DFT results

Q: What does r2SCAN+rVV10 give for Tl₃CmBr₆ [P2₁/c]?
A: The formation energy is -1.38 eV atom⁻¹.

Task: estimate the r2SCAN meta-GGA result for Fe₃NiP₄ [Pm].
Answer: formation energy -0.43 eV atom⁻¹

Task: estimate the r2SCAN meta-GGA result for GaPt₈Zn₂ [C2/m].
Answer: formation energy -0.36 eV atom⁻¹

Q: What does r2SCAN meta-GGA give for Cu₁₂Rh₅Sr₂ [R3̄m]?
A: The formation energy is -0.07 eV atom⁻¹.